Simulation summary

Formula  Symmetry  System  Theory  Remark  Result
SiC  P63mc  As on Si's site at the double Shockley stacking fault (6,2) on (0001), 4H polytype, Zhdanov numbers counted towards the Si face, charge +1, relative to its cubic site in the bulk on the polar fault's lower-energy side  PBEsol on rescaled r2SCAN geometries (VASP)  not checked against measurements; uncertain by about 0.01 eV from the potential step across the fault  site energy (0.9 Å from the fault's middle towards the anion face, in cubic stacking) 0.089 eV; site energy (1.6 Å from the fault's middle towards the cation face, in cubic stacking) 0.153 eV; site energy (3.5 Å from the fault's middle towards the anion face, in cubic stacking) 0.026 eV
GaAs  F-43m, cubic  beryllium replacing gallium at the intrinsic stacking fault on the (111) plane, charge state -1, relative to its bulk site on the lower-energy side of the polar fault  r2SCAN (VASP)  not checked against measurements; uncertain by about 0.005 eV from the potential step across the fault  site energy (0.4 Å from the fault's middle towards the cation face, in hexagonal stacking) 0.043 eV; site energy (2.9 Å from the fault's middle towards the anion face, in hexagonal stacking) 0.028 eV; site energy (3.7 Å from the fault's middle towards the cation face, in cubic stacking) 0.017 eV; site energy (10.2 Å from the fault's middle towards the cation face, in cubic stacking) 0.002 eV